Within HSE06, Mg3Zn3S2Te3Se [Cm] (-1% uniaxial strain along [010]) is found to have a calculated energy gap of 2.38 eV.